Simulation summary

| Compound | Symmetry | Method | Γ-point frequency of the computational cell's topmost phonon branch [cm⁻¹] |
|---|---|---|---|
| Ge₂BiSbTe₅ | Cm, #8 | PET-OMAD-S (machine-learned potential) | 159.6 |
| ordered Ba₀.₅Sr₀.₂₅Ca₀.₂₅SnO₃ | I4/mmm, #139 | MACE-MPA-0+D3(BJ) (machine-learned potential) | 786.6 |
| WK₂BrCl₅ | I4mm, #107 | PET-OMat-S (machine-learned potential) | 326.6 |
| barium iodide | Pnma, #62 | DFT-r2SCAN | 103.8 |